DFT results

hybrid DFT (HSE06) predicts that a Ba$_2$Cd(110) slab [I4/mmm, no. 139] (14.8-Å-thick slab) has a density of states within about 0.2 eV of the Fermi level of 0.988 states/eV per atom.